Calculated properties

Q: What does HSE06 give for AuAlS2 (R-3m) (+2% biaxial strain in the (0001) plane)?
A: The calculated minimum direct energy gap is 3.107 eV.

Q: What does mTASK give for CGa2S (I-42d) (under biaxial strain of -3.6% in the (100) plane, other dimensions fixed)?
A: The calculated minimum direct energy gap is 2.457 eV.

Q: What does LDA give for MgCdZn2O4 (Pmm2) (remark: doubtful: it includes the strain energy of another functional's geometry)?
A: The heat of formation is -1.82 eV atom⁻¹.

Q: What does r2SCAN+rVV10 give for BaCaO8W2 (I-4m2)?
A: The heat of formation is -2.79 eV atom⁻¹.

Q: What does PBE0-1/3 give for GaGeTe (C2/m) (+1.5% uniaxial strain along [100])?
A: The calculated minimum direct energy gap is 1.626 eV.

Q: What does HSE06+BSE give for CaMg3O4 (Pmmm)?
A: The 589 nm refractive index with excitonic contributions included is 1.883.

Q: What does PBEsol give for Hg4S3Se2Zn (R3m)?
A: The incompressibility is 59 GPa.

Q: What does optB88-vdW give for HfPt2S6 (C2/m) (remark: doubtful)?
A: The CBM effective mass is 0.81 m₀.

Task: estimate the PBEsol+DMFT result for MoCuAl (P4/nmm).
Answer: largest persistent d-electron local moment in the paramagnet 0.076 μ_B, maximum equal-time d-shell moment 1.733 μ_B and effective mass enhancement 1.067

Task: estimate the HSE06 result for Cd3S2Se (Immm).
Answer: calculated minimum direct energy gap 0.720 eV

Q: What does WC give for KLiSe (P-6m2)?
A: The hole conductivity effective mass (directional harmonic mean) is 0.938 m₀, the G_VRH is 15.57 GPa, the VRH-averaged elastic modulus E is 38.36 GPa, the C11 is 57.16 GPa and the C12 is 19.53 GPa.

Task: estimate the PBEsol+D3(BJ) result for Al3As2P (I-4m2) (P = 1 GPa).
Answer: mean atomic volume 21.3 A^3/atom